First-principles data

crystal, symmetry, functional, D(E) averaged from about 0.2 eV below to about 0.2 eV above EF [states/eV per atom]
BaPt2As2, I4/mmm, DFT-LDA, 0.474